Computed values

At the PBEsol level, orthorhombic Ag₂ScZn(0 1 0) (Cmcm, no. 63) (10.2 Å thick) shows a WF of 3.53 eV. According to LDA, the (100) surface of Rh2CoSb (I4/mmm) (7.9 Å film) has a WF of 4.69 eV. At the SCAN+rVV10 level, tetragonal Au₃Cu₂Ge(1 1 0) (P4/mmm, no. 123) (8.8 Å thick) shows a WF of 5.11 eV. According to LDA, the (10-10) surface of Sc3Pt2 (P-3m1) (11.8 Å film) has a WF of 3.95 eV.